Task: estimate the HSE06 result for substitutional Be (BeC) in C (Fd-3m, cubic).
Answer: emission bandwidth at 300 K for electron capture by a center of charge -1 0.47 eV

Q: What does HSE06 give for Ge on Zn's site in zinc-blende ZnSe (F-43m) (remark: a charge may not be stable)?
A: The emission bandwidth at 300 K for hole capture by a center of charge 0 is 0.37 eV.

Q: What does DD-RSH-CAM give for Ge incorporated on the Hf sublattice (GeHf) in 1T-HfS2 (remark: a charge may not be stable)?
A: The emission bandwidth at 300 K for hole capture by a center of charge -1 is 0.36 eV.

Q: What does DD-RSH-CAM give for Bi incorporated on the P sublattice (BiP) in ZB InP?
A: The emission bandwidth at 300 K for electron capture by a center of charge +1 is 0.21 eV.

Q: What does HSE06 give for Ir incorporated on the Si sublattice (IrSi) in 4H-SiC (P6_3mc, hexagonal) (Wyckoff 2b site, 4-fold coordinated by C, mean neighbour distance 1.89 Å)?
A: The emission bandwidth at 300 K for hole capture by a center of charge 0 is 0.39 eV.

Q: What does DD-RSH-CAM give for Na incorporated on the Al sublattice (NaAl) in zinc-blende AlP (F-43m, cubic)?
A: The emission bandwidth at 300 K for electron capture by a center of charge -1 is 0.32 eV.

Q: What does DD-RSH-CAM give for Ge incorporated on the Hf sublattice (GeHf) in ordered Hf0.5Zr0.5O2 (Cmmm, orthorhombic)?
A: The emission bandwidth at 300 K for electron capture by a center of charge +1 is 0.79 eV.

Task: estimate the DD-RSH-CAM result for Li incorporated on the Be sublattice (LiBe) in bromellite (BeO) (remark: a lower state may be missing; this method missed its lab check on levels).
Answer: emission bandwidth at 300 K for electron capture by a center of charge 0 1.04 eV

Task: estimate the HSE06 result for interstitial Zn in rutile TiO2 (P42/mnm) (remark: a lower state may be missing; this method missed its lab check on levels).
Answer: emission bandwidth at 300 K for hole capture by a center of charge +1 0.67 eV

Q: What does DD-RSH-CAM give for H incorporated on the O sublattice (HO) in m-HfO2 (substitutional on Wyckoff letter e (multiplicity 4), CN(Hf) = 3, CN(O) = 1, overall mean neighbour distance 2.19 Å) (remark: a charge may not be stable; this method missed its lab check on levels)?
A: The emission bandwidth at 300 K for hole capture by a center of charge 0 is 0.67 eV.

Q: What does HSE06 give for Re incorporated on the Si sublattice (ReSi) in Si2ON2 (Cmc2_1, orthorhombic)?
A: The emission bandwidth at 300 K for electron capture by a center of charge +1 is 0.69 eV.

Q: What does DD-RSH-CAM give for Mo incorporated on the Li sublattice (MoLi) in ferroelectric LiNbO3 (R3c, rhombohedral) (remark: an unsure finite-size correction; a charge may not be stable)?
A: The emission bandwidth at 300 K for hole capture by a center of charge +4 is 0.84 eV.

Task: estimate the DD-RSH-CAM result for La on Li's site in ferroelectric LiTaO3 (R3c).
Answer: emission bandwidth at 300 K for hole capture by a center of charge +1 0.67 eV

Task: estimate the HSE06 result for Ru at an interstitial site (Ru_i) in BN (F-43m, cubic) (remark: a lower state may be missing; a charge may not be stable; this method missed its lab check on levels).
Answer: emission bandwidth at 300 K for hole capture by a center of charge +1 0.69 eV

Q: What does DD-RSH-CAM give for Pd at an interstitial site (Pd_i) in cubic Y2O3 (Ia-3, cubic) (remark: a lower state may be missing; this method missed its lab check on levels)?
A: The emission bandwidth at 300 K for electron capture by a center of charge +2 is 0.77 eV.

Q: What does HSE06 give for W at an interstitial site (W_i) in B3 AlAs (remark: a lower state may be missing; this method missed its lab check on levels)?
A: The emission bandwidth at 300 K for hole capture by a center of charge 0 is 0.25 eV.